Computed values

Task: estimate the optB88-vdW//r2SCAN+rVV10 result for the reaction RuO4 → RuO3* + O* at a full inhibitor layer of iodoethane (bound by EtI → C2H5* + I*; 2.7 per nm²), less one molecule per cell, on bare (111) face of copper (surface cell area 1.48 nm²) (remark: not checked against measurements).
Answer: transition-state energy (relative to the separated reactants) -2.15 eV, activation barrier (from the adsorbed state) 0.74 eV, shift of the transition-state energy by the inhibitor (inhibited less uninhibited surface, each at its best site) -0.26 eV and reaction energy (from the separated reactants to the adsorbed products) -2.39 eV

Q: What does harmonic transition-state theory on optB88-vdW//rev-vdW-DF2 give for the elementary step CH3NH* → CH3N* + H* on β-Mo2N(001) (Mo/N termination) (remark: the same calculation in rev-vdW-DF2 missed its lab check on barriers)?
A: The log10 of the forward rate constant in s⁻¹ (200 °C) is 2.0, the log10 of the forward rate constant in s⁻¹ (300 °C) is 4.0, the log10 of the forward rate constant in s⁻¹ (400 °C) is 5.3 and the log10 of the backward rate constant in s⁻¹ (300 °C, per site at unit coverages) is -0.1.

Task: estimate the LAK on r2SCAN geometries result for an O atom (bonded to 2 In and 1 Ga; 3.28 Å from the defect) at an O vacancy holding two H (charge 0; as two H on metals; the missing O was bonded to 2 In, 1 Ga and 1 Zn; nearest metals In at 2.1 Å, Zn at 2.2 Å, Ga at 2.3 Å, In at 2.6 Å and Zn at 3.0 Å) in amorphous InGaZnO4 (remark: such values missed their lab check; a learned potential made the glass).
Answer: quadrupole coupling C_Q of ¹⁷O 4.70 MHz

Q: What does r2SCAN+rVV10 give for the reaction MoCl5 → MoCl4* + Cl* at a full inhibitor layer of HCOOH (bound by HCOOH → CHO2* + ½ H2; 7.2 per nm²) on bare (110) face of molybdenum (surface cell area 1.54 nm²) (remark: not checked against measurements; the adsorbed precursor is ionized, so this holds only at about one per cell; the inhibitors move aside, over an unknown barrier)?
A: The activation barrier (from the adsorbed state) is 1.99 eV.

Q: What does r2SCAN+rVV10 give for polar orthorhombic (Pca21) Hf0.5Zr0.5O2 with Ge on 3.12% of the cation sites (stress-free, one quasi-random Zr16Hf15GeO64 cell, uniform polarization reversal through the tetragonal structure)?
A: The volume per cation site (at the transition state) is 33.57 Å³ and the theoretical band gap (at the transition state) is 4.77 eV.

Task: estimate the HSE06 (partly with r2SCAN force constants) + T-matrix and Boltzmann transport result for As_{N} in alpha-GaN (orientation-averaged, 1E20 defects/cm3, defect charge +1 e, 1 unpaired e⁻, free-carrier scattering not included) (remark: the same calculation in r2SCAN missed its lab check on dopants that give free carriers; the defect's scattering is probably a little low; leaves out scattering by the defect's spin or reorientation; rough, as its electronic state depends on the k-points).
Answer: reduction of the lattice thermal conductivity at 300 K 67 % and added thermal resistivity at 300 K 8.7 m K/kW

Task: estimate the harmonic transition-state theory on rev-vdW-DF2 result for SiCl2N(C(CH3)(NCH3))(CH3)* → Me-amd* + SiCl2* on the Ni/Si-terminated NiSi(111) surface (Me-amd: N,N'-dimethylacetamidinate) (remark: this method missed its lab check on barriers).
Answer: log10 of the forward rate constant in s⁻¹ (200 °C) 7.3, log10 of the forward rate constant in s⁻¹ (300 °C) 8.5, log10 of the forward rate constant in s⁻¹ (400 °C) 9.3 and log10 of the backward rate constant in s⁻¹ (300 °C, per site at unit coverages) 5.6

Task: estimate the r2SCAN+rVV10 result for an O atom (in C3H5O2; bonded to C, and to Si of the surface) of reacted EtCOOH (split into C3H5O2 (on Si) and H (on O)) on dried amorphous SiO2 surface with strained, exposed Si and a free OH density of 1.4 nm⁻² (coverage = 0.69/nm2) (remark: one small patch, and a learned potential made the glass; the surface is metastable, as it has a lower form; other products may be lower).
Answer: bond length O-C 1.36 Å, bond length O-Si (to the surface) 1.66 Å and height above the adsorbate-free surface's top heavy atom 0.5 Å

Task: estimate the r2SCAN+rVV10 result for the reaction Si3H8(g) → Si3H7* + H* (dissociative adsorption) at the two atoms of one dimer (bare Si and bare Si) on clean Si(001)-2×1 (2.36 nm² cell).
Answer: zero-point correction to the activation barrier (from the adsorbed state) 0.00 eV, zero-point correction to the transition-state energy (relative to the separated reactants) 0.00 eV, zero-point correction to the adsorption energy before reaction 0.00 eV and zero-point correction to the reaction energy (from the separated reactants to the product) 0.04 eV

Task: estimate the optB88-vdW//r2SCAN+rVV10 result for the reaction GeCl4 → GeCl3* + Cl* on amorphous Al2O3 with 7.2 OH per nm² (1.11 nm² cell) (remark: r2SCAN+rVV10 missed its lab check on barriers; a lower path may exist; includes a surface proton's move; one patch of a glass that a learned potential made; the saddle may be that of another motion; the slab has a lower form).
Answer: activation barrier (from the adsorbed state) 0.89 eV

Task: estimate the rev-vdW-DF2//r2SCAN+rVV10 result for the reaction Cl* + H* → HCl(g) (recombinative desorption) at neighbouring atoms of two dimers in one row (Si-Cl and Si-H) on otherwise H-covered Si(001)-2×1, with one As atom in the nearest like top site that isn't bonded to the site (no H on As, 2.36 nm² cell) (remark: not checked against measurements).
Answer: reaction energy (to the separated products) 3.09 eV, reaction energy (to the adsorbed products, before desorption) 2.84 eV and desorption energy of the gaseous product 0.25 eV

Q: What does transition-state theory on optB88-vdW//r2SCAN+rVV10 give for the reaction [C2H6N]* + HfCp2Me2 → Me* + [C2H6N]Hf(C5H5)2Me (HfCp2Me2 = bis(cyclopentadienyl)dimethylhafnium) at a full inhibitor layer of bis(dimethylamino)dimethylsilane (bound by SiMe2(NMe2)2 → SiC4H12N* + C2H6N*; 1.3 per nm²) on bare W(110) (1.48 nm² cell, gas at 10 Pa) (remark: not checked against measurements; with estimated vibrations)?
A: The Arrhenius activation energy of the reaction from the adsorbed state (250 °C) is 1.96 eV, the log10 of the rate constant of the reaction from the adsorbed state in s⁻¹ (250 °C) is -8.9, the log10 of the reverse rate constant in s⁻¹ (250 °C) is -6.2, the Arrhenius activation energy of desorption of the gaseous product (250 °C) is 1.19 eV, the log10 of the rate constant of desorption of the gaseous product in s⁻¹ (250 °C) is 9.8 and the log10 of the reaction probability per collision (250 °C) is -19.2.